Calculated properties

Formula & System & Theory & Remark & ²H quadrupole coupling constant C_Q [MHz] & Electric field gradient asymmetry parameter \\
\hline
InGaZnO$_{4}$ in a low-density amorphous state at 5.24 g/cm³ & H atom (neighbours Zn at 1.61 Å (which has 3 O); nearest O at 2.89 and 2.90 Å) at an O vacancy holding two H (charge 0; as two H on metals; the missing O was bonded to 2 Ga and 2 Zn; nearest metals Ga at 1.8 Å, Zn at 2.1 Å, Ga at 2.7 Å, Zn at 2.7 Å and Zn at 3.6 Å) & r2SCAN & such values missed their lab check, which had only other elements; a learned potential made the glass; includes a lasting rearrangement of the glass & 0.060 & 0.05 \\